Calculated properties

| crystal | space group | theory | incompressibility [GPa] |
|---|---|---|---|
| CoIr5Al6 | Cmmm | r²SCAN | 235 |
| La6As2PTe3 | C2/m | r2SCAN+rVV10 | 67 |
| YRh2Zn | P4/mmm | r²SCAN | 142 |
| Ba(N3)Cl | P21/m | r²SCAN | 38 |
| Fe3Ni2Pt4 | C2/m | r²SCAN | 217 |
| CaY2Ni | P4/mmm | r²SCAN | 43 |
| BiInTe | Pnma | r2SCAN+rVV10 | 25 |
| Ba3SeS2 | C2/c | r2SCAN+rVV10 | 44 |
| ordered Ga0.25Al0.75N | P-43m | r²SCAN | 207 |
| BaTm2NiO5 | Pnma | r2SCAN+U | 150 |
| MgGeN2 | Cm | r²SCAN | 159 |
| MgHf2Ti | P4/mmm | r²SCAN | 82 |
| BaCu2Al5 | Immm | r²SCAN | 76 |
| Hf2PdH2 | I4/mmm | r²SCAN | 154 |
| BaIr(PO4)2 | C2/m | r²SCAN | 74 |
| NaBaPdH3 | P63/mmc | r²SCAN | 38 |
| lead chlorapatite (Pb5(PO4)3Cl) | - | r²SCAN | 58 |
| Ba2CaGa2 | R-3m | r²SCAN | 22 |
| Pd8P2Te | C2/m | r²SCAN | 143 |
| Ca3Pd4Sn2 | C2/m | r²SCAN | 68 |
| cubic antiperovskite Ni3ZnN | - | r²SCAN | 216 |
| Sr3MnFeO7 | I4mm | r2SCAN+U | 145 |
| SrCa2Ti2O7 | I4/mmm | r²SCAN | 165 |
| Ba6SeS5 | C2/m | r2SCAN+rVV10 | 46 |